| formula | symmetry | system | functional | magnetic moment per atom [μB/atom] |
|---|---|---|---|---|
| Co2V3 | No. 123 | on the lattice of V3Ru2 | EV93 | 0.68 |